Q: What does transition-state theory on r²SCAN+rVV10 (no better than guessing on published processes) give for the initial uptake of tricarbonyl(trimethylenemethane)ruthenium after the inhibitor trimethoxy(propyl)silane (100 Pa; a layer with a one-molecule gap in each cell wherever it stays) on clean Ru(0001) vs. AlN(0001) with 75% of the surface Al atoms terminated by NH₂ and 25% by NH₃ (precursor pressure at the surface 10 Pa) (remark: this method missed its lab check on sticking probabilities; first steps on ideal surfaces, not a film's selectivity; this approach missed its lab check on selectivity; uptake on AlN may be too low; uptake on Ru(0001) may be too high)?
A: The log10(R_Ru(0001)/R_AlN) for uptake at 150 °C is 19.8, the log10(R_Ru(0001)/R_AlN) for uptake at 250 °C is 16.8 and the log10(R_Ru(0001)/R_AlN) for uptake at 350 °C is 14.6.